Simulation summary

crystal  symmetry  system  method  remark  result  experiment
BiTaO$_{4}$  I4$_{1}$/amd  -  hybrid DFT (HSE06)  -  density 7.991 g/cm³; mean distance to the nearest neighbour 1.934 Å; lattice constant a 7.451 Å; lattice constant c 6.796 Å; mean distance from Ta to its 4 nearest neighbours 1.847 Å  BiTaO4 (phase not stated): density 9.149 g/cm³ (from XRD lattice parameters)
SrCaAu$_{2}$Bi$_{2}$  P3m1  superlattice with a 1 + 1 repeat  DFT (r2SCAN)  -  density 9.256 g/cm³; mean distance to the nearest neighbour 2.980 Å; lattice constant a 4.820 Å; lattice constant c 8.378 Å; mean distance from Ca to its 14 nearest neighbours 3.523 Å; mean distance from Sr to its 14 nearest neighbours 3.661 Å  -
CsNaZn2AsP  Pm  2 + 2 superlattice  hybrid DFT (HSE06)  -  density 4.229 g/cm³; mean distance to the nearest neighbour 2.767 Å; lattice constant a 8.377 Å; lattice constant b 4.189 Å; lattice constant c 8.786 Å; β of the conventional cell 90.13 °  -
KYbSe$_{2}$  P6$_{3}$/mmc  -  hybrid DFT (HSE06)  -  density 5.467 g/cm³; mean distance to the nearest neighbour 2.949 Å; lattice constant a 4.116 Å; lattice constant c 15.32 Å; mean distance from K to its 6 nearest neighbours 3.301 Å  -
CaUSi$_{4}$  I-4m2  superlattice with a 1 + 1 repeat  DFT (PBEsol)  -  density 5.893 g/cm³; mean distance to the nearest neighbour 2.539 Å; lattice constant a 3.922 Å; lattice constant c 14.30 Å; mean distance from U to its 12 nearest neighbours 3.027 Å; mean distance from Ca to its 12 nearest neighbours 3.056 Å  -
BaSrS$_{6}$  Pc  superlattice with a 2 + 2 repeat  hybrid DFT (HSE06)  -  density 3.195 g/cm³; mean distance to the nearest neighbour 2.313 Å; lattice constant a 5.386 Å; lattice constant b 14.25 Å; lattice constant c 7.437 Å; β of the conventional cell 130.5 °  -
TiNbMoRu$_{4}$Ag  P4/mmm  superlattice with a 1 + 1 repeat  DFT (r2SCAN)  -  density 10.26 g/cm³; mean distance to the nearest neighbour 2.678 Å; lattice constant a 4.394 Å; lattice constant c 6.274 Å; mean distance from Nb to its 8 nearest neighbours 2.655 Å; mean distance from Ti to its 8 nearest neighbours 2.745 Å  -
Rb2AgCuTe2  P-6m2  -  hybrid DFT (HSE06)  -  density 4.952 g/cm³; mean distance to the nearest neighbour 3.057 Å; lattice constant a 4.681 Å; lattice constant c 10.56 Å; mean distance from Rb to its 12 nearest neighbours 3.778 Å  -
MgZnPN3  Cm  1 + 1 superlattice  hybrid DFT (HSE06)  -  density 4.240 g/cm³; mean distance to the nearest neighbour 1.762 Å; lattice constant a 5.534 Å; lattice constant b 9.520 Å; lattice constant c 4.837 Å; β of the conventional cell 90.32 °  -
ZnCdAs$_{4}$  P222$_{1}$  superlattice with a 2 + 2 repeat  DFT (PBEsol)  -  density 5.817 g/cm³; mean distance to the nearest neighbour 2.500 Å; lattice constant a 4.512 Å; lattice constant b 7.845 Å; lattice constant c 7.702 Å; mean distance from Cd to its 4 nearest neighbours 2.684 Å  -
SrCoPdGa  P2$_{1}$/m  superlattice with a 2 + 2 repeat  DFT (r2SCAN)  -  density 6.249 g/cm³; mean distance to the nearest neighbour 2.598 Å; lattice constant a 5.878 Å; lattice constant b 6.851 Å; lattice constant c 8.518 Å; β of the conventional cell 90.21 °  -
Ag$_{5}$Sn  Cmmm  -  DFT (r2SCAN)  -  density 9.946 g/cm³; mean distance to the nearest neighbour 2.910 Å; lattice constant a 4.249 Å; lattice constant b 12.22 Å; lattice constant c 4.231 Å; mean distance from Ag to its 12 nearest neighbours 2.957 Å  -
MnMoIr$_{6}$  P-3m1  superlattice with a 2 + 2 repeat  DFT (r2SCAN)  -  density 18.95 g/cm³; mean distance to the nearest neighbour 2.688 Å; lattice constant a 5.479 Å; lattice constant c 8.792 Å; mean distance from Mo to its 12 nearest neighbours 2.719 Å; mean distance from Mn to its 12 nearest neighbours 2.731 Å  -
MnCo$_{2}$  Fmmm  -  DFT (PBEsol)  -  density 8.939 g/cm³; mean distance to the nearest neighbour 2.399 Å; lattice constant a 2.717 Å; lattice constant b 3.975 Å; lattice constant c 11.89 Å; mean distance from Co to its 8 nearest neighbours 2.406 Å  -
CuAl  Pm-3m  -  DFT (r2SCAN)  -  density 5.824 g/cm³; mean distance to the nearest neighbour 2.559 Å; lattice constant a 2.955 Å; mean distance from Cu to its 8 nearest neighbours 2.559 Å  CuAl (body-centered orthorhombic): density 5.13 g/cm³
LaYC$_{4}$  P4/nmm  superlattice with a 2 + 2 repeat  DFT (PBEsol)  -  density 5.074 g/cm³; mean distance to the nearest neighbour 1.704 Å; lattice constant a 3.773 Å; lattice constant c 12.68 Å; mean distance from Y to its 10 nearest neighbours 2.684 Å; mean distance from La to its 10 nearest neighbours 2.721 Å  -
GePbC  I4$_{1}$md  -  DFT (PBEsol)  doubtful: the cell's symmetry or starting geometry may have kept it from a lower structure  density 8.059 g/cm³; mean distance to the nearest neighbour 2.095 Å; lattice constant a 3.402 Å; lattice constant c 20.78 Å; mean distance from Pb to its 2 nearest neighbours 2.362 Å  -
La4Se3S3  P-1  2 + 2 superlattice  DFT (PBEsol)  -  density 5.339 g/cm³; mean distance to the nearest neighbour 2.859 Å; lattice constant a 8.046 Å; lattice constant b 8.281 Å; lattice constant c 8.309 Å; mean distance from Se to its 4 nearest neighbours 3.006 Å  -
La$_{2}$CoNiCu$_{2}$Si$_{4}$  P4mm  superlattice with a 1 + 1 repeat  DFT (r2SCAN)  -  density 6.406 g/cm³; mean distance to the nearest neighbour 2.524 Å; lattice constant a 4.118 Å; lattice constant c 9.707 Å; mean distance from Ni to its 5 nearest neighbours 2.372 Å; mean distance from Co to its 5 nearest neighbours 2.339 Å  -
MnNiSeS  P-4m2  4 + 4 superlattice  r2SCAN+rVV10  -  density 5.447 g/cm³; mean distance to the nearest neighbour 2.226 Å; lattice constant a 3.606 Å; lattice constant c 21.06 Å; mean distance from S to its 4 nearest neighbours 2.179 Å; mean distance from Se to its 4 nearest neighbours 2.312 Å  -
PbSeS  P4/mbm  1 + 1 superlattice  DFT (r2SCAN)  -  density 6.893 g/cm³; mean distance to the nearest neighbour 2.529 Å; lattice constant a 6.323 Å; lattice constant c 7.670 Å; mean distance from Se to its nearest neighbour 2.374 Å; mean distance from S to its nearest neighbour 2.083 Å  -
Ni$_{2}$AlSi$_{2}$  P-3m1  -  DFT (r2SCAN)  -  density 5.324 g/cm³; mean distance to the nearest neighbour 2.280 Å; lattice constant a 3.936 Å; lattice constant c 4.663 Å; mean distance from Ni to its 11 nearest neighbours 2.502 Å  -
Ti$_{2}$GaN MAX phase  -  -  DFT (r2SCAN)  -  density 5.761 g/cm³; mean distance to the nearest neighbour 2.255 Å; lattice constant a 3.002 Å; lattice constant c 13.26 Å; mean distance from Ga to its 12 nearest neighbours 2.885 Å  density 5.75 g/cm³ (theoretical density from lattice parameters), a = 3 Å (hexagonal)
Sc$_{4}$SbAsS$_{2}$  R-3m  superlattice with a 2 + 2 repeat  DFT (r2SCAN)  -  density 4.530 g/cm³; mean distance to the nearest neighbour 2.689 Å; lattice constant a 3.833 Å; lattice constant c 76.15 Å; mean distance from Sb to its 6 nearest neighbours 2.884 Å; mean distance from As to its 6 nearest neighbours 2.688 Å  -
Hf$_{4}$Co$_{2}$NiPt  Pm  superlattice with a 1 + 1 repeat  DFT (r2SCAN)  -  density 13.74 g/cm³; mean distance to the nearest neighbour 2.634 Å; lattice constant a 5.188 Å; lattice constant b 4.118 Å; lattice constant c 6.481 Å; β of the conventional cell 108.7 °  -
ZnHgAs2P2  R3m  2 + 2 superlattice  DFT (PBEsol)  -  density 6.629 g/cm³; mean distance to the nearest neighbour 2.574 Å; lattice constant a 3.438 Å; lattice constant c 70.14 Å; mean distance from Hg to its 12 nearest neighbours 3.369 Å; mean distance from Zn to its 12 nearest neighbours 3.065 Å  -
Sc$_{2}$CoNiZn$_{2}$  Pmma  superlattice with a 1 + 1 repeat  DFT (r2SCAN)  -  density 6.347 g/cm³; mean distance to the nearest neighbour 2.599 Å; lattice constant a 5.129 Å; lattice constant b 5.014 Å; lattice constant c 6.883 Å; mean distance from Co to its 12 nearest neighbours 2.704 Å  -
Ag$_{2}$CuNiIn$_{4}$  P-6m2  superlattice with a 2 + 2 repeat  DFT (r2SCAN)  -  density 8.820 g/cm³; mean distance to the nearest neighbour 2.765 Å; lattice constant a 3.162 Å; lattice constant c 34.67 Å; mean distance from Cu to its 6 nearest neighbours 2.753 Å; mean distance from Ni to its 6 nearest neighbours 2.635 Å  -
BaSrAu$_{2}$Si$_{2}$  P-6m2  superlattice with a 2 + 2 repeat  DFT (r2SCAN)  -  density 7.244 g/cm³; mean distance to the nearest neighbour 2.809 Å; lattice constant a 4.306 Å; lattice constant c 19.28 Å; mean distance from Sr to its 12 nearest neighbours 3.387 Å; mean distance from Ba to its 12 nearest neighbours 3.539 Å  -
RuSiTe$_{4}$  P2$_{1}$/c  superlattice with a 1 + 1 repeat  DFT (r2SCAN)  -  density 7.044 g/cm³; mean distance to the nearest neighbour 2.685 Å; lattice constant a 6.751 Å; lattice constant b 6.631 Å; lattice constant c 6.739 Å; β of the conventional cell 91.67 °  -
VFe2NiPt  P2/m  1 + 1 superlattice  DFT (PBEsol)  doubtful  density 11.43 g/cm³; mean distance to the nearest neighbour 2.501 Å; lattice constant a 5.751 Å; lattice constant b 3.598 Å; lattice constant c 5.851 Å; β of the conventional cell 91.62 °  -
Al$_{2}$Si$_{2}$SbP  Pc  superlattice with a 2 + 2 repeat  hybrid DFT (HSE06)  -  density 3.163 g/cm³; mean distance to the nearest neighbour 2.401 Å; lattice constant a 9.910 Å; lattice constant b 8.033 Å; lattice constant c 6.933 Å; β of the conventional cell 90.08 °  -